DD-RSH-CAM gives a nickel atom occupying a niobium lattice site in ferroelectric lithium niobate (R3c) (remark: a further charge may be stable; the carriers may be the host's own; a charge may not be stable; this method missed its lab check) a highest stable charge of 3 e.